First-principles data

r2SCAN+rVV10 predicts that MeOH adsorbed on GaN(10-10), with one NH2 on each top Ga and one H on each top N (undissociated, 1.01 molecules/nm²) (remark: not checked against measurements) has a binding energy to the surface (negative if bound) of -0.68 eV.
optB88-vdW//rev-vdW-DF2 gives NH₃ on the (0001) surface of ruthenium precovered with 11.8 fluorine atoms per nm² (lateral cell area: 1.02 nm²) (remark: the same calculation in rev-vdW-DF2 missed its lab check on clean surfaces) a ΔE_ads (negative for stable adsorption) of -2.17 eV and an E_ads − E_ads(clean surface), positive if weaker of -1.00 eV.
r2SCAN+rVV10 gives (benzene)(1,3-cyclohexadiene)ruthenium adsorbed on bare Mo(110) (undissociated, 0.89 molecules/nm²) (remark: this method missed its lab check; partly dissociated, with a bond stretched by over 18%) a binding energy to the surface (negative if bound) of -4.57 eV.
optB88-vdW//rev-vdW-DF2 gives Co(tmeda)Cl2 adsorbed on Si-terminated CoSi2(111) (tmeda: tetramethylethylenediamine) (remark: the same calculation in rev-vdW-DF2 missed its lab check; some starts fell apart, so it may be short-lived) a ΔE_ads (negative for stable adsorption) of -2.35 eV and an energy of formation from Co(s), CH₄(g), NH₃(g), HCl(g) and H₂(g) of 2.47 eV.
optB88-vdW//rev-vdW-DF2 predicts that O₃ on Ir(111) with 2.5 Me-amd nm⁻² preadsorbed (1.61 nm² cell, Me-amd: N,N'-dimethylacetamidinate) (remark: the same calculation in rev-vdW-DF2 missed its lab check on clean surfaces; includes a transfer of charge that depends on the cell, and is probably overstated; an adsorbed state may be short-lived; only a state on top of the layer, and a chemisorbed one may have been missed; it may split as it lands) has a ΔE_ads (negative for stable adsorption) of -1.33 eV.
RPBE-D3//r2SCAN+rVV10 gives W(NtBu)2(NMe2)2 adsorbed on α-cristobalite SiO2(101) with 4.9 F per nm² (undissociated, 0.61 molecules/nm²) (remark: not checked against measurements) a binding energy to the surface (negative if bound) of -0.64 eV.
r2SCAN+rVV10//rev-vdW-DF2 predicts that MoO₂Cl₂ on Si-terminated Mo₃Si(110) with 17.7 preadsorbed Si atoms per nm² (lateral cell area: 1.35 nm²) (remark: the same calculation in rev-vdW-DF2 missed its lab check on clean surfaces; the surface itself rearranges; the layer rearranges into a higher form than its reference, and a lower one may exist; an adsorbed state may be short-lived; the search may have missed a lower arrangement of the layer) has a ΔE_ads (negative for stable adsorption) of -2.90 eV.
optB88-vdW//rev-vdW-DF2 predicts that Ru(C6H6)(chd) adsorbed on Al-terminated RuAl(100) precovered with 16.1 H per nm² (1.61 nm² cell, chd: 1,3-cyclohexadiene) (remark: the same calculation in rev-vdW-DF2 missed its lab check on clean surfaces) has a ΔE_ads (negative for stable adsorption) of -1.71 eV.
optB88-vdW//rev-vdW-DF2 predicts that H₂ on the Si-terminated tetragonal WSi₂(112) surface at an initial Cl coverage of 9.6 atoms/nm² (lateral cell area: 1.24 nm²) (remark: the same calculation in rev-vdW-DF2 missed its lab check on clean surfaces; a stray imaginary mode, so a lower structure may lie near; the surface itself rearranges; the layer rearranges into a lower form than its reference; the search may have missed a lower arrangement of the layer; may include a further rebuilding of the surface) has a ΔE_ads (negative for stable adsorption) of -0.06 eV and an E_ads − E_ads(clean surface), positive if weaker of 0.02 eV.
rev-vdW-DF2 gives HCOOH adsorbed on PF₃-precovered Rh(111) with 3.0 PF₃ per nm² (lateral cell area: 1.01 nm²) (remark: this method missed its lab check on clean surfaces) a ΔE_ads (negative for stable adsorption) of -0.81 eV.